Formula	Symmetry	Theory	Result
SnIn$_{3}$Rh$_{3}$	R$\bar{3}$m, rhombohedral	r2SCAN meta-GGA	number of electrons in occupied 5s states per Sn atom 1.2; centroid of the occupied Sn 5s PDOS (E$_{F}$ = 0) -8.52 eV; number of electrons in occupied 5p states per Sn atom 2.5; centroid of the occupied Sn 5p PDOS (E$_{F}$ = 0) -4.14 eV
Zn$_{3}$AuAg	Cmcm, orthorhombic	r2SCAN meta-GGA	main component V$_{zz}$ of the EFG tensor at Ag 3.63 ×10²¹ V/m²; silver electric field gradient (EFG) asymmetry parameter 0.76
Ga$_{2}$AgLa$_{6}$	Immm, orthorhombic	r2SCAN meta-GGA	ρλ along the worst axis 47.3 ×10⁻¹⁶ Ω m²; charge-current spin polarization P$_{j}$ 10 %
Rh$_{3}$Tl$_{2}$KF$_{12}$	R$\bar{3}$m, rhombohedral	r²SCAN shifted to the HSE06 gap	ordinary refractive index at 589 nm 1.88; index of refraction along c at a wavelength of 589 nm 1.84
Al$_{3}$Ga$_{4}$InLa$_{2}$	P$\bar{4}$m2, tetragonal	r2SCAN meta-GGA	imaginary part of the interband dielectric function at 0.5 eV 85; imaginary part of the interband dielectric function at 0.75 eV 68; imaginary part of the interband dielectric function at 1 eV 46; imaginary part of the interband dielectric function at 1.25 eV 39; imaginary part of the interband dielectric function at 1.5 eV 37; imaginary part of the interband dielectric function at 2 eV 28
IrBaO$_{3}$	P6$_{3}$/mmc, hexagonal	r2SCAN meta-GGA	magnitude of C$_{Q}$(O) 6.48 MHz; highest nuclear quadrupole resonance frequency of oxygen 1.94 MHz
RuRb$_{2}$CsCl$_{6}$	R$\bar{3}$m, rhombohedral	r²SCAN+rVV10	magnetisation μ$_{0M}$ 0.033 T
Dy$_{2}$CeRb$_{3}$S$_{6}$	C2/m, monoclinic	r²SCAN+rVV10	electron effective mass along b 0.65 m_e; electron eff. mass (3° off the (100) normal) 0.67 m_e; conduction-band effective mass at 3° from the c axis 0.74 m_e